DFT results

compound	space group	case	theory	result	experiment
ZnTe (zinc telluride)	-	gap: G0W0, wavelength: 589, thickness: 100	an independent-particle absorption spectrum (r²SCAN, shifted to G0W0's gap)	computed optical absorption edge minus bandgap 0.03 eV; real refractive index (589 nm) 2.87; Δn at 589 nm 0.000	refractive index 3.06 (cubic, point group -43m, single crystal, at 589 nm)
ScSb3Te6	R-3m	-	an independent-particle absorption spectrum (r²SCAN, shifted to HSE06's gap)	computed optical absorption edge minus bandgap 0.36 eV; Δn at 589 nm 1.559; real refractive index (589 nm) 5.84	-
Ga4SnSb2Se	I-42m	-	an independent-particle absorption spectrum (r²SCAN, shifted to G0W0's gap)	computed optical absorption edge minus bandgap 0.18 eV; Δn at 589 nm 0.061; real refractive index (589 nm) 4.14	-
HgCdBe2S4	I-42m	-	an independent-particle absorption spectrum (r²SCAN+rVV10, shifted to HSE06's gap)	computed optical absorption edge minus bandgap 0.04 eV; Δn at 589 nm 0.121; real refractive index (589 nm) 2.55	-
Cd3Te2S	Cc	-	an independent-particle absorption spectrum (r²SCAN, shifted to HSE06's gap)	computed optical absorption edge minus bandgap 0.09 eV; Δn at 589 nm 0.041; real refractive index (589 nm) 2.85	-
Al4C2SeS	P3m1	-	an independent-particle absorption spectrum (r²SCAN, shifted to HSE06's gap)	computed optical absorption edge minus bandgap 0.75 eV; Δn at 589 nm 0.096; real refractive index (589 nm) 2.52	-
rhombohedral LaGaO3	R-3c	-	an independent-particle absorption spectrum (r²SCAN, shifted to HSE06's gap)	computed optical absorption edge minus bandgap 0.19 eV; Δn at 589 nm 0.048; real refractive index (589 nm) 2.10	-
Lu2MoO6	C2/c	gap: HSE06, wavelength: 589, thickness: 500	an independent-particle absorption spectrum (r²SCAN, shifted to HSE06's gap)	computed optical absorption edge minus bandgap 0.59 eV; real refractive index (589 nm) 2.24; Δn at 589 nm 0.127	-